DFT-PBEsol predicts that Mg4O7Zn3 in No. 166 has a conduction-band effective mass of 0.31 m_e. AK13 predicts that BiCuTe2 in No. 122 has a conduction-band effective mass of 0.72 m_e. optB88-vdW predicts that C2HI5 in Pnma (at 1.5 GPa) has a conduction-band effective mass of 0.55 m_e. DFT-r2SCAN gives Pb2SSnSrTe3 in No. 6 (on the lattice of CaPb2SnTe3S) a conduction-band effective mass of 0.30 m_e. r2SCAN+rVV10 predicts that Cs4Pd2Te3Se in C2/m (Cm order with 0% unlike pairs) has a conduction-band effective mass of 0.71 m_e. HSE12 predicts that Cd4AtI7 in Cm (remark: doubtful) has a conduction-band effective mass of 0.42 m_e. AM05 predicts that Br5ClCsInPb in No. 1 has a conduction-band effective mass of 1.02 m_e. DFT (LDA) gives Br3F in Cmc21 (at 4 GPa) a conduction-band effective mass of 0.46 m_e. DFT-PBEsol gives BrO4Y3 in No. 123 a conduction-band effective mass of 0.40 m_e. DFT-PBEsol predicts that B2LiNaP4Rb4 in No. 8 has a conduction-band effective mass of 0.62 m_e. r2SCAN+D3(BJ) predicts that C18H10Cl2O2Se2 in P-1 (remark: doubtful) has a conduction-band effective mass of 5.34 m_e. vdW-DF3-opt2 predicts that C32H26P2O4 in No. 2 has a conduction-band effective mass of 1.83 m_e. MS1 predicts that Cd2Mg2SSe3 in No. 156 has a conduction-band effective mass of 0.18 m_e. HSE06+D3 gives CTe2 (carbon ditelluride) in No. 62 a conduction-band effective mass of 0.90 m_e. r2SCAN+rVV10 gives T-phase BFO (+3% uniaxial strain along [100]) a conduction-band effective mass of 0.34 m_e. r2SCAN+D3(BJ) predicts that LiNb13O33 in No. 12 (+1.5% shear strain between [100] and [010]) (remark: doubtful: the cells may differ in a second way, such as a distortion that only some of them made, so their differences needn't come from the stated change) has a conduction-band effective mass of 0.88 m_e. DFT-PBEsol gives AuFSrTe in No. 129 a conduction-band effective mass of 0.17 m_e. BEEF-vdW gives HP1-silicon disulfide (-3.6% uniaxial strain along [001]) a conduction-band effective mass of 0.90 m_e. DFT-PBEsol predicts that HfS8Sn2Zr in No. 12 has a conduction-band effective mass of 0.28 m_e. DFT-PBEsol predicts that 2H-aluminium phosphide (-1.5% biaxial strain in the (0001) plane) (remark: doubtful) has a conduction-band effective mass of 0.33 m_e. r2SCAN+rVV10 gives C5H5NO3S in P21/c (at 4 GPa) a conduction-band effective mass of 1.67 m_e. r2SCAN+D4 gives Ag3CuS2 in No. 88 a conduction-band effective mass of 0.46 m_e. r2SCAN+rVV10 gives CI2Se4 in Pna21 (remark: doubtful: it relaxed to a cell whose proportions differ from the given one's by over 8%) a conduction-band effective mass of 0.49 m_e. DFT (LDA) gives C6H9N3S2 in No. 4 (-2.4% biaxial strain in the (001) plane) a conduction-band effective mass of 2.34 m_e.